DFT results

Calculations on an Y–vacancy defect pair (Y_{Al}–v_{Al}) in 2H-AlN (q = -2, S = 1/2, approximate Cs symmetry) with DFT-HSE06 yield a total spin population on the Al atoms of 0.00 electrons, a total spin population on the N atoms of 1.00 electrons and a total spin population on the Y atoms of 0.00 electrons.